Simulation summary

NaCrSe2 (sodium chromium selenide) (R-3m), +1.5% uniaxial strain along [1-100] | PBEsol+U (remark: doubtful) | me* 0.33 m0
AsBaBrPb (Pmm2) | TPSS | me* 0.68 m0
NaLiTa2O6 (sodium lithium tantalum oxide) (R3), -1% biaxial strain in the (10-10) plane | AM05 (remark: doubtful) | me* 0.86 m0
S5SeSn3 (P3m1), -2.25% biaxial strain in the (0001) plane, other dimensions held | r²SCAN+D3(BJ) | me* 0.35 m0
Ge3SnZr2O9 (Cmmm), at 12 GPa | r2SCAN meta-GGA | me* 0.40 m0
KBiGe2O6 (I-42m) | r²SCAN+rVV10 | me* 0.41 m0
Pb3ZrSn2O9 (lead zirconium tin oxide) (Cm) | DFT (PBEsol) (remark: doubtful) | me* 0.38 m0
Zr3Ge3N8 (R-3m) | DFT (PBE) | me* 0.54 m0